Calculated properties

- Ta-Nb-Ir compound TaNb2Ir3 [P4/mmm, tetragonal]: r2SCAN meta-GGA volume 15.8 Å³/atom
- Ca8As5P [I-4, tetragonal]: r2SCAN+rVV10 interband ε2 (3 eV) 10, interband ε2 (5 eV) 9.0
- Ti3Sn7O20 [Cmmm]: r2SCAN meta-GGA hole mass (along a) 1.5 m_e, hole mass (along b) 1.6 m_e, hole mass (along c) 3.3 m_e
- BaBeTiO4 (barium beryllium titanium oxide) [Cm, monoclinic]: r2SCAN meta-GGA nearest neighbours (Be–O) 1.62 Å, nearest neighbours (Ti–O) 1.81 Å, nearest neighbours (Ba–O) 2.62 Å
- La-Y-Cu-Al compound La2YCu2Al7 [R-3m, rhombohedral]: r2SCAN meta-GGA interband ε2 (3 eV) 17, interband ε2 (5 eV) 8.5
- Hf2TiAlC (hafnium titanium aluminum carbide) [P4/mmm, tetragonal]: r2SCAN meta-GGA unscreened plasma energy of free electrons 3.09 eV, least unscreened plasma energy over polarisations 3.03 eV, lowest plasmon 17.45 eV, sunlight absorbed by an opaque piece 52 %, daylight through a 10 nm film 23 %, width of hyperbolic range 0.00 eV
- Bi2Cu5B4O14 [P-1]: r2SCAN meta-GGA elastic constant (C45) -14.1 GPa, elastic constant (C46) -10.8 GPa, elastic constant (C56) -2.4 GPa
- Ba-Cu-Ga compound BaCuGa2 [R-3m, rhombohedral]: r2SCAN meta-GGA volume 23.8 Å³/atom
- hafnium molybdate [P-3m1, trigonal]: r2SCAN+rVV10 shifted to the HSE06 gap onset of direct absorption at 1 per μm 4.89 eV, calculated onset above band gap 0.10 eV, onset of direct absorption at 10 per μm 5.21 eV, direct absorption at 589 nm 0.00 per μm, efficiency of an ideal solar cell 0.5 μm thick by direct absorption 0.0 %
- LaSc(PO4)2 [P-3m1, trigonal]: r2SCAN meta-GGA electrons per atom (filled shells, P 3p) 1.0, band centre from the valence band top (filled shells, P 3p) -4.98 eV, electrons per atom (filled shells, O 2p) 5.0, band centre from the valence band top (filled shells, O 2p) -2.66 eV
- Mn-Pd-Pt-In compound MnPdPtIn [I-4m2, tetragonal]: r2SCAN meta-GGA mean Bader basin volume (Mn) 11.2 Å³, mean Bader basin volume (Pd) 17.7 Å³, mean Bader basin volume (Pt) 21.3 Å³, mean Bader basin volume (In) 14.8 Å³
- La-Pt-Cu-Ga compound LaPtCuGa5 [Imm2, orthorhombic]: r2SCAN meta-GGA nearest neighbours (Cu–Ga) 2.33 Å, nearest neighbours (Pt–Ga) 2.44 Å, nearest neighbours (La–Cu) 3.22 Å